TaRuCoZn (space group #216) was studied in HISS, where its DOS within ~0.4 eV of E_F equals 0.033 states/eV per atom.
A substitutional tin impurity at the bismuth site in Ba2Bi (space group #139) (1 in every 10 substituted) was studied in DFT-r2SCAN (remark: doubtful: the average over energy may be far from the value at the Fermi level itself, and can even change the other way), where its DOS within ~0.4 eV of E_F equals 0.449 states/eV per atom.
Within DFT-PBEsol, a neutral interstitial krypton atom in Au3Ag12In (space group #123) (32-atom host supercell) is found to have a DOS within ~0.4 eV of E_F of 0.259 states/eV per atom.
Within DFT-PBEsol, a substitutional aluminum impurity at the indium site in BaAg3In4 (space group #123) (x_Al = 6.25%) is found to have a DOS within ~0.4 eV of E_F of 0.432 states/eV per atom.
Ti8Al2C3NO2 (space group #8) was studied in DFT-PBEsol, where its DOS within ~0.4 eV of E_F equals 0.307 states/eV per atom and its formation energy referenced to the P-6m2 phases of Ti4AlC2O and Ti4AlN2O equals -14.91 meV atom⁻¹.
A neutral germanium-on-tellurium antisite (site 2 of 2) in Y8GaGe3Te4 (space group #166) (32-atom host supercell) was studied in vdW-DF3-opt2, where its DOS within ~0.4 eV of E_F equals 0.533 states/eV per atom.
A substitutional nickel impurity at the chromium site in CrWN2 (space group #8) (1 in every 8 substituted) was studied in DFT-PBEsol, where its DOS within ~0.4 eV of E_F equals 0.408 states/eV per atom, its spin polarization around the Fermi energy equals -1.36 %, its total spin magnetic moment of the cell equals 2.713 Bohr magnetons and its highest spin magnetic moment among all atomic sites equals 2.140 Bohr magnetons.
A neutral missing tungsten atom (next to 2 Ti and 12 W) in Ti3W5 (space group #12) (24-atom host supercell) was studied in DFT-PBEsol, where its DOS within ~0.4 eV of E_F equals 1.125 states/eV per atom.